With HSE06 hybrid DFT, we obtain for Mg2La4TlGaN2 in I4/mmm an E_f of -0.79 eV per atom.